With r2SCAN, we obtain for SmFe2Co3 (P6/mmm) (remark: 4f moments left out) a largest local moment of 2.83 Bohr magnetons, a saturation magnetization of 1.29 T, an abs(P(EF)) of 44 % and an E(lowest non-FM order) − E(FM) of 120 meV per magnetic atom.